DFT results

reaction AlH3(N(CH3)3)* → AlH3* + N(CH3)3* on Al/Ni-terminated NiAl(110) precovered with 2.4 dmap per nm², 1.64 nm² cell, dmap: 1-dimethylamino-2-propoxide
functional: rev-vdW-DF2
remark: the layer has a lower arrangement that the search missed; the barrier may be far too high, as the path may not begin at the reactant's lowest pose
r(Al···N) of the scissile bond in the transition structure: 2.90 Å
magnitude of the imaginary frequency at the transition state in the rigid-slab approximation: 13 cm⁻¹
Bader charge on the adsorbate in the transition state (net): 0.42 e
zero-point energy contribution to the forward activation barrier: -0.03 eV